DFT results

1. the reaction MoHCp2* → MoCp2* + H* on Mo/N-terminated β-Mo2N(001): rev-vdW-DF2 Mo-H separation at the saddle point for the dissociating bond 2.79 Å, magnitude of the imaginary frequency at the transition state in the rigid-slab approximation 227 cm⁻¹, q$_{Bader}$(ads) at the TS -1.14 e, ZPE correction to the forward barrier -0.06 eV
2. reaction MoH2Cp2* → MoHCp2* + H* on Mo(110) precovered with 6.8 O per nm², A = 1.75 nm²: rev-vdW-DF2 Mo-H separation at the saddle point for the dissociating bond 2.52 Å, magnitude of the imaginary frequency at the transition state in the rigid-slab approximation 234 cm⁻¹, q$_{Bader}$(ads) at the TS -1.11 e
3. surface decomposition of MoH$_2$* to MoH* + H* on the Si termination of tetragonal-phase MoSi$_2$(112): rev-vdW-DF2 (remark: the barrier may be too low, as DFT didn't follow the whole path) Mo-H separation at the saddle point for the dissociating bond 2.39 Å, magnitude of the imaginary frequency at the transition state in the rigid-slab approximation 317 cm⁻¹, q$_{Bader}$(ads) at the TS -0.65 e, ZPE correction to the forward barrier -0.03 eV